Simulation summary

formula	case	theory	remark	result
a-ZrO2/a-Al2O3 interface with a nearby oxygen vacancy	a-Al2O3 side, 1.1 Å from interface 2, local coordination 2 Al + 1 Zr	HSE06	one site in one model; this method missed its lab check	isotropic Al-27 hyperfine coupling constant of the atom with the largest spin density, charge state +1 167.8 MHz
O vacancy with 2 Al in place of Zr and Hf beside it near the interface of orthorhombic Hf0.5Zr0.5O2(100) on amorphous SiO2	in orthorhombic Hf0.5Zr0.5O2, 0.7 Å from interface 1	HSE06	one site in one model; this method missed its lab check	isotropic Al-27 hyperfine coupling constant of the atom with the largest spin density, charge state -1 851.5 MHz
a-Al2O3/a-InGaZnO4 interface with a nearby oxygen vacancy	at a depth of 5.1 Å in amorphous Al2O3 from interface 1, 4-fold coordinated by Al	HSE06	one site in one model; this method missed its lab check	isotropic Al-27 hyperfine coupling constant of the atom with the largest spin density, charge state +1 531.7 MHz
aluminum substituting for a threefold-coordinated silicon atom bonded to three nitrogen atoms close to the interface of SiO2 on Si3N4	in the amorphous Si3N4, 2.0 Å away from interface 1	HSE06	one site in one model; this method missed its lab check	isotropic Al-27 hyperfine coupling constant of the atom with the largest spin density, charge state -1 872.1 MHz